Compound & System & Functional & Remark & Calculated doped-minus-undoped band gap difference using the host-like band edges [eV] \\
\hline
GaN (space group P63mc) doped with 1.2×10²¹ cm⁻³ Hf (2.78% of the Ga sublattice) & neutral dopants arranged periodically, fixed undoped r2SCAN cell, without spin-orbit interaction & r2SCAN & the same calculation in HSE06 missed its lab check & 0.053 \\
InSb:Si (F-43m, N_Si = 2.3×10²⁰ cm⁻³, 1.56% of Sb sites) & regular array of uncharged dopant atoms, r2SCAN+rVV10-optimized cell of the undoped host, spin-orbit effects omitted & TASK on r²SCAN geometries & the same calculation in HSE06 missed its lab check & 0.002 \\
ZnTe:Al (F-43m, N_Al = 2.8×10²⁰ cm⁻³, 1.56% of Zn sites) & regular array of uncharged dopant atoms, r2SCAN+rVV10-optimized cell of the undoped host, spin-orbit effects omitted & r2SCAN & the same calculation in HSE06 missed its lab check & -0.018 \\
hexagonal 2H-WSe₂ (P63/mmc) with W sites 4.17% occupied by Mo (6.7×10²⁰ dopants/cm³) & layered bulk, periodic dopants (q = 0), undoped r2SCAN+rVV10 cell, w/o SOC & TASK on r²SCAN+rVV10 geometries & the same calculation in HSE06 missed its lab check & -0.009 \\